Simulation summary

MoSe2, sheet, +2% uniaxial strain in its plane, at right angles to a shortest lattice vector by PBEsol -> electron affinity (EA) 3.9 eV